When a slab model of the orthorhombic Pca21 Hf0.5Zr0.5O2 (011) surface (free-standing, 4 cation layers) (polar axis c, Hf and Zr in alternate planes, 1×2 cell, with 1 × (O²⁻ added on the positive face and O²⁻ taken off on the negative face) per 75 Å² cell, faces named by its polarization as cut) is calculated with r2SCAN+rVV10 (remark: not checked against measurements; the film left that phase as it relaxed, and what it became depends on the search), the average cation Bader charge in cation layer 1 (counted from the positive polar surface) is 2.60 e, the average cation Bader charge in cation layer 2 (counted from the positive polar surface) is 2.62 e, the average cation Bader charge in cation layer 3 (counted from the positive polar surface) is 2.64 e and the average cation Bader charge in cation layer 4 (counted from the positive polar surface) is 2.59 e.
We ran PBEsol on polar orthorhombic (Pca21) Hf0.5Zr0.5O2 with Er on 6.25% of the cation sites and compensating vacancies on 1.56% of the O sites ((111) film at -2% biaxial strain, one quasi-random Hf15Zr15Er2O63 cell) (remark: not checked against measurements) and found that its lattice constant a is 5.201 Å, its cell length b is 5.016 Å and its c-axis lattice parameter is 5.063 Å.
We ran PBEsol ΔSCF on r2SCAN+rVV10 geometries on a surface O atom (bonded to H and Hf, and to Hf of the adsorbate; donating an H bond to O; level with the adsorbate-free surface's top heavy atom) beside intact adsorbed Hf(NMe2)4 on a-HfO2 with OH coverage of 6.7 nm⁻² (adsorbed at a surface density of 0.84 × 10¹⁴ per cm²) (remark: its lab check passed, but had no case like this; one small patch, and a learned potential made the glass; at best metastable, as a reacted form is lower; a bond of the surface opens) and found that its EB(O 1s) (adsorbate-free surface E_vac = 0, calibrated to one experimental line) is 535.46 eV and its O 1s binding energy shift relative to the substrate peak is 0.94 eV.
When an O atom (bonded to 1 Ga and 3 Zn; 3.35 Å from the defect) at an O vacancy (charge +2; the missing O was bonded to 1 Ga and 3 Zn; nearest metals Zn at 1.9 Å, Zn at 2.4 Å, Ga at 2.8 Å, Zn at 3.0 Å and Zn at 3.1 Å) in amorphous InGaZnO_x (In/Ga/Zn molar ratio 1/3/6) is calculated with r2SCAN (remark: such values missed their lab check; a learned potential made the glass), the ¹⁷O quadrupole coupling C_Q (eQV_zz/h) is 3.93 MHz and the η (EFG) is 0.84.
We ran rev-vdW-DF2 on single Nb adatom on a free-standing pristine 1H-TaS2 monolayer (adatom at its binding site) (remark: the same calculation in r2SCAN+rVV10 missed its lab check) and found that its perpendicular distance from the mid-plane of the sheet is 2.24 Å.
We ran RPBE ΔSCF on r2SCAN+rVV10 geometries on a C atom (bonded to O and Co, and to Ir of the surface) of intact adsorbed CoCp(CO)2 on adsorbate-free Ir (111) facet (adsorbed at a surface density of 0.98 × 10¹⁴ per cm²) (remark: its lab check passed, but had no case like this; partly dissociated, with a bond stretched by over 18%; at best metastable, as a reacted form is lower) and found that its BE(C 1s) relative to the Fermi edge with single-line experimental calibration is 285.72 eV.
We ran transition-state theory on PBE0-D3(BJ) on the gas-phase reaction GeCl3(NiPr2) → GeCl3(NHiPr) + propene (remark: not checked against measurements) and found that its base-10 logarithm of the high-pressure limiting rate constant (in s⁻¹) at 200 °C is -15.9, its base-10 logarithm of the high-pressure limiting rate constant (in s⁻¹) at 300 °C is -10.7 and its base-10 logarithm of the high-pressure limiting rate constant (in s⁻¹) at 400 °C is -7.1.
We ran ωB97X-D3(BJ) on gaseous MoOCl(OMe)⁺ (doublet, cation of: chloro(methoxo)oxomolybdenum) and found that its Hirshfeld spin on Cl is 0.03 and its Hirshfeld ρ_spin(OCH₃) is 0.04.
When O_i in a-In-Ga-Zn-O (In:Ga:Zn = 1:3:2) (at a site where it rests at charge 0 as a peroxide ion, with O bonded to Zn at 1.98 Å, Zn at 2.07 Å, and O bonded to Ga at 1.85 Å, Ga at 2.13 Å) is calculated with HISS (remark: a learned potential made the glass; not checked against measurements, and a related check on crystals missed; a single hole may be bound too weakly; one site in one model; includes a lasting rearrangement of the glass), the U_eff is -0.77 eV.
We ran RPBE on 6-atom Mn nucleus on a W(110) substrate (without surface reaction) (remark: the same calculation in r2SCAN+rVV10 missed its lab check) and found that its energy of the heaped or upright form less the flat-lying form is 1.23 eV.
We ran r2SCAN+rVV10 on polar o-Hf0.5Zr0.5O2 with 3.12% of the cations replaced by Ba and 1.56% of the O sites left vacant as compensation ((001) film, +1% epitaxial strain, one Zr16Hf15BaO63 SQS supercell) (remark: not checked against measurements) and found that its εr^S (static, mean) is 24.5, its out-of-plane static dielectric constant at fixed strain is 25.8, its orientationally averaged ε∞ is 4.87, its clamped static relative permittivity along a (long axis) is 21.4, its constant-strain static dielectric constant, b-axis component is 26.2 and its ε33^S (static, polar axis c) is 25.8.
We ran r2SCAN+rVV10 on rev-vdW-DF2 geometries on an ordered monolayer of the thiol C6H5F9S (R-SH → RS* + H*, R = 1H,1H,2H,2H-perfluorohexyl, H* on a surface anion) on unfunctionalized Cu2O(111) (coverage 3.23 molecules nm⁻², 1 per surface cell) (remark: not checked against measurements; a non-stoichiometric surface may be more stable; includes a rearrangement of the surface) and found that its reaction energy per molecule relative to the uncoated surface and gas-phase molecules (negative = favorable) is -2.46 eV.
When the aqueous cleavage of the Si-H bond of Si(SiH3)(CH3)(OH)-H (a cluster model of silicon with carbon) by F⁻ (extra explicit waters: 3, etchant: 1 M, mechanism: associative) is calculated with ωB97M-V/SMD//B3LYP-D4 (remark: this method missed its lab check), the electronic energy of the pre-reaction complex with respect to the separated reactants is -43.3 kJ/mol, the electronic energy of the first saddle point (Si–F bond formation) measured from the separated reactants is -14.5 kJ/mol, the Eel(INT1, adduct) − Eel(separated reactants) is -25.5 kJ/mol, the electronic energy of the second transition state (Si–H bond breaking) with respect to the isolated reactants is 21.3 kJ/mol, the electronic energy of IM2 (bond cleaved, new group attached to the centre) with respect to the isolated reactants is 11.6 kJ/mol and the electronic energy of TS3 (H transfer) relative to the separated reactants is 16.8 kJ/mol.
We ran PBEsol (partly with r2SCAN force constants) + T-matrix and Boltzmann transport on a Cr_{i} center in zinc-blende boron monophosphide (defect charge q = 0, n_def = 1 × 10^20 cm^-3, T = 300 K, RTA solution) (remark: the same calculation in r2SCAN missed its lab check; from a small supercell, whose images affect the defect strongly) and found that its frequency below which phonons contribute 50% of κL is 3.2 THz and its MFP below which phonons contribute 50% of the lattice thermal conductivity is 890 nm.
We ran harmonic transition-state theory on optB88-vdW//rev-vdW-DF2 on the dissociation step c-CH(O)CHCHCHCH(ad) → c-C5H5(ad) + O(ad) on molybdenum (110) (remark: the same calculation in rev-vdW-DF2 missed its lab check on barriers) and found that its 200 °C forward rate constant, log10(k/s⁻¹) is 11.5, its 300 °C forward rate constant, log10(k/s⁻¹) is 11.8, its 400 °C forward rate constant, log10(k/s⁻¹) is 12.1 and its common logarithm of the rate constant of the back reaction in s⁻¹ per site, at 300 °C and unit coverages is -3.4.
When Al occupying the Si lattice site at a (4,4)-type quadruple Shockley fault lying in the (0001) plane of carborundum (SiC) [P63mc, hexagonal] (4H polytype, Zhdanov notation read toward the Si face, charge state -1, relative to its bulk h site on the lower-energy side of the polar fault) is calculated with HSE06 on r2SCAN geometries (VASP) (remark: not checked against measurements; uncertain by about 0.01 eV from the potential step across the fault), the site energy at 0.9 Å from the fault center toward the anion face (hexagonal stacking) is 0.130 eV and the site energy ΔE in a cubic stacking environment, 1.6 Å from the centre of the planar defect towards the cation-terminated face is 0.147 eV.
When N2H4 adsorbed on the Hf/N-terminated HfN(100) surface is calculated with r2SCAN+rVV10//rev-vdW-DF2 (remark: the same calculation in rev-vdW-DF2 missed its lab check; the program warned about an electronic state), the Ead (negative = bound) is -1.60 eV and the formation energy relative to NH3(g) and H2(g) is 0.45 eV.
We ran HSE06 ΔSCF on r2SCAN+rVV10 geometries on an N atom (bonded to 2 C and Zr, and to Al of the surface; one of 3 alike) of intact adsorbed Zr(NEtMe)4 on bare α-Al2O3(0001) (coverage 0.73 per nm²) (remark: its lab check passed, but had no case like this) and found that its EB(N 1s) (adsorbate-free surface E_vac = 0, calibrated to one experimental line) is 403.54 eV.
We ran LDA on PBEsol geometries on chemical (antisite) disorder in NiAl3 [Pnma, orthorhombic] (LRO parameter 0.00, ordered = 1, random = 0) (remark: the lattice partly rebuilt itself on relaxing; a cell changed shape, which a film might not allow) and found that its N(EF) is 0.34 states/(eV atom) and its per-atom energy increase over the pristine crystal is 0.162 eV per atom.
We ran HSE06 (partly with r2SCAN force constants) + T-matrix and Boltzmann transport on a Ta_{Ga} center in β-gallium sesquioxide (Ga_oct site, charge state +2, scattering by free carriers not included, isotropic average) (remark: the same calculation in r2SCAN missed its lab check on dopants that give free carriers; the defect's scattering is probably a little low) and found that its concentration of defects at which the phonon thermal conductivity at 300 K falls by 10% is 2.7e+19 cm⁻³ and its concentration of defects at which the phonon thermal conductivity at 300 K falls by 50% is 5.3e+20 cm⁻³.
When the O2 interstitial in amorphous Ga-Zn oxide with a cation ratio of Ga:Zn = 2:1 (site adjoining a void, optimized at q = 0 to O2 of spin multiplicity 3, one O with no M–O bond, the other with a 2.49 Å bond to Zn, εF at the CBM, chemical potential set by O2 gas) is calculated with DD-PBE0 (remark: a learned potential made the glass; not checked against measurements, and a related check on crystals missed; without dispersion; one site in one model), the charged-state formation energy (q = 0) is 0.83 eV, the charged-state formation energy (q = -1) is -1.37 eV and the charged-state formation energy (q = -2) is -3.35 eV.
We ran transition-state theory with Eckart tunneling on PW6B95-D3(BJ)//ωB97X-D3(BJ) on the bimolecular oxidative-addition reaction between RhH(CO)3(g) and SiH2Cl2(g) producing RhH(SiH2Cl)Cl(CO)3(g) (remark: the same calculation in ωB97M-V missed its lab check on rates; may be far slower at low pressure) and found that its log10 of the high-pressure-limit rate constant (cm³ molecule⁻¹ s⁻¹) at 100 °C is -24.3, its log10 of the high-pressure-limit rate constant (cm³ molecule⁻¹ s⁻¹) at 200 °C is -22.4, its log10 of the high-pressure-limit rate constant (cm³ molecule⁻¹ s⁻¹) at 300 °C is -21.1 and its log10 of the high-pressure-limit rate constant (cm³ molecule⁻¹ s⁻¹) at 400 °C is -20.2.
We ran HSE06 on r2SCAN geometries on P63mc 4H-SiC with 2.78% Ga occupancy of the C sublattice (1.3×10²¹ cm⁻³) (neutral dopant in a periodic supercell, hexagonal site with 4 Si neighbors, undoped r2SCAN lattice parameters, 3m site symmetry, without SOC) (remark: not checked against measurements; another form is close in energy, and other methods may prefer it; the valence band edge is ill-defined) and found that its theoretical mean energy of the second-lowest minority-spin impurity band in the gap (above the valence band edge) is 1.12 eV, its theoretical bottom of the second-lowest minority-spin impurity band in the gap (above the valence band edge) is 0.80 eV, its theoretical top of the second-lowest minority-spin impurity band in the gap (above the valence band edge) is 2.06 eV, its filling of the second-lowest minority-spin impurity band in the gap is 75 %, its share on Ga of the second-lowest minority-spin impurity band in the gap is 32 % and its weight of the second-lowest minority-spin in-gap impurity band on the atoms neighboring Ga is 27 %.
When an O atom (of a hydroxyl; neighbours In at 2.15 Å (which has 6 O), In at 2.19 Å (6 O), In at 2.48 Å (6 O); H at 0.964 Å; 0.96 Å from the defect) at interstitial H (charge +1; as a hydroxyl; nearest metals In at 2.6 Å, Zn at 2.7 Å, In at 2.8 Å, Ga at 3.0 Å and In at 3.1 Å) in a-InGaZnO4 (low density, 5.53 g/cc) is calculated with HSE06 on r2SCAN geometries (remark: such values missed their lab check; a learned potential made the glass), the ¹⁷O quadrupole coupling C_Q (eQV_zz/h) is -7.42 MHz and the η (EFG) is 0.38.
We ran PBE0-D3(BJ)/SMD//B3LYP-D4 on the aqueous GeF3-OGe(OH)3 + HCl reaction (Ge–O cleavage, GeO2 cluster model) (3 additional explicit water molecules, 1 M preassociated etchant, associative pathway) (remark: this method missed its lab check) and found that its Gibbs free energy of the fourth intermediate (adduct) relative to the separated reactants at 25 °C is -20.8 kJ/mol, its free-energy difference at 25 °C (fifth transition state, with Ge–O cleavage, minus separated reactants) is -11.6 kJ/mol and its product-complex free energy at 25 °C, referenced to the free reactants is -28.2 kJ/mol.
When a F_{i} center in cubic boron monoarsenide [F-43m, cubic] is calculated with r2SCAN with HSE06 band edges (remark: a lower state may be missing), the maximum stable charge state is 1 e and the minimum stable charge state is -1 e.
We ran RPBE//rev-vdW-DF2 on the reaction MoCl5* → MoCl4* + Cl* on Si-terminated tetragonal MoSi2(112) precovered with 16.9 Si per nm² (1.24 nm² cell) (remark: the layer has a lower arrangement that the search missed; the surface itself rearranges; counts from the reactant's rearranged layer; the top may be too high, as its layer is in a higher form than the reactant's) and found that its Ea,app (from the gas-phase reactant) is -1.06 eV and its transition-state energy relative to that on the clean surface, both referenced to the gas phase is 0.98 eV.
When Na solute in elemental ruthenium (Ru) [P63/mmc, hexagonal] is calculated with RPBE on r2SCAN geometries (remark: the same calculation in r2SCAN missed its lab check on differences between solutes), the equilibrium vacancy-mechanism diffusion activation energy Q, measured from its lowest-energy site is 4.19 eV.
When B on Si's site next to interstitial H in α-quartz SiO2 [P3221] (charge +1, spin 1/2, about C1 symmetry, nucleus: Si with 4 O at 1.60 to 1.65 Å, 3.39 Å from the atom with the most spin) is calculated with r2SCAN on HSE06 geometries (remark: HSE06, which gave the structure, may spread the hole too far; the isotropic part lacks core polarization), the isotropic HFCC of ²⁹Si is 11.7 MHz and the anisotropic ²⁹Si hyperfine constant b (A∥ = a + 2b) is -0.44 MHz.
We ran r2SCAN-D4//PBE0-D3(BJ) on the gas-phase reaction NiHF → Ni + HF (remark: not checked against measurements) and found that its single-step enthalpy barrier at 298 K is 171.3 kJ/mol.
We ran r2SCAN+rVV10 on the reaction BuSH → SBu* + H* (by S-H scission; BuSH = butanethiol) on disordered RuO2 adlayer on Ru(0001) with surface OH coverage of 3.8 per nm² (model of native RuOx on Ru) (supercell area of 1.57 nm²) (remark: not checked against measurements; one patch of a glass that a learned potential made) and found that its reaction energy to the adsorbed products, relative to the separated reactants is -1.66 eV.
When N on O's site in amorphous In-Ga-Zn oxide (In:Ga:Zn = 5:1:6) (at an O site originally bonded to Zn at 1.91 Å, Zn at 1.93 Å, Zn at 1.94 Å, Zn at 1.98 Å, Fermi level at the conduction band minimum, against ½N2 and ½O2) is calculated with DD-PBE0 (remark: a learned potential made the glass; not checked against measurements, and a related check on crystals missed; one site in one model), the charged-state formation energy (q = +1) is 6.54 eV and the charged-state formation energy (q = -1) is 3.92 eV.